Simulation summary

[GGA-PBEsol] Si-doped polar orthorhombic Hf0.5Zr0.5O2 (Pca2₁) with Si on 9.38% of cation sites, 0 GPa, Zr15Hf14Si3O64 quasirandom supercell, single configuration (remark: not checked against measurements): mean optical permittivity = 5.19
[harmonic transition-state theory on optB88-vdW//rev-vdW-DF2] loss of one H atom from adsorbed BH2Cl to the Mo(321) surface, leaving BHCl* and H* (remark: the same calculation in rev-vdW-DF2 missed its lab check on barriers; further bonds break past the saddle): log10 of the forward rate constant in s⁻¹ (200 °C) = 10.9, log10 of the forward rate constant in s⁻¹ (300 °C) = 11.4, log10 of the forward rate constant in s⁻¹ (400 °C) = 11.8, log10 of the backward rate constant in s⁻¹ (300 °C, per site at unit coverages) = 7.5, log10 of the reaction probability per collision from the gas (300 °C) = 0.0
[HSE06 on r2SCAN geometries] heavily doped SiGe (F-43m) with 3.7% substitution of Ge by In ([In] = 8.7×10²⁰ cm⁻³), ordered-alloy model without spin-orbit coupling, periodic arrangement of neutral dopant atoms, undoped bulk r2SCAN cell dimensions (remark: this method missed its lab check): calculated change in the band gap on doping (between the host-like band edges) = -0.201 eV
[HSE] wurtzite GaN alloyed with Sc at 50% of cation sites, with Sc filling contiguous (0001) planes in turn, fully relaxed Ga24Sc24N48 supercell, single-domain (remark: the same calculation in r2SCAN+rVV10 missed its lab check): piezoelectric constant d33 = 7.9 pm/V, piezoelectric constant d31 = -3.3 pm/V, piezoelectric constant d15 = -4.6 pm/V, piezoelectric constant d33,f of a clamped film (along c) = 4.76 pm/V